DFT results

hydroxylated monoclinic HfO₂(-111) surface (2.3 terminal OH/nm², 2.3 bridging OH/nm²), surface O atom (bonded to Hf, and to Hf of the adsorbate; accepting an H bond from O; level with the adsorbate-free surface's top heavy atom) beside the adsorbed product of the step O-Hf(C5H5)(NMe2)2* + O → O-Hf(C5H5)(NMe2)(NMeCH2)* + OH (earlier: HfCp(NMe2)3 binds at O-H and loses NMe2 as HNMe2), at a coverage of 0.76/nm² / r2SCAN+rVV10 (remark: the product may have lower forms) / d_O-Hf: 2.00 Å / r(O_surf–Hf_ads): 1.96 Å / H-to-acceptor distance in the hydrogen bond received from oxygen: 1.87 Å